Computed values

Crystal & Symmetry & Functional & Density [g/cm^3] & Signed distance to the hull of all other phases (positive above) [meV/atom] & Crystal binding energy relative to isolated atoms [eV/atom] \\
\hline
Sc$_2$CoSi$_2$ & No. 12 & DFT-r2SCAN & 4.24 & 2 & 5.24 \\
CsRb$_2$Au(N$_3$)$_2$ & No. 125 & r2SCAN+rVV10 & 4.34 & 31 & 3.73 \\